{"formula": "AlMoTi2C2", "sg": "P63mc, hexagonal", "xc": "r²SCAN+SOC", "atomic volume [Å^3/atom]": 12.4}
{"formula": "HgAg2GeTe4", "sg": "I-4, tetragonal", "case": "biaxial ε∥ = -1.5%, (001) plane", "xc": "HSE06", "calculated energy band gap [eV]": 0.55}